First-principles data

monoclinic SnGeSb₄Se₄Te₄ in Cm, No. 8; DFT-HSE06 (remark: doubtful: it includes the strain energy of another functional's geometry); energy relative to the composition-weighted average of GeSb₂Se₂Te₂ and SnSb₂Se₂Te₂ in their R3m forms: 0.147 meV per atom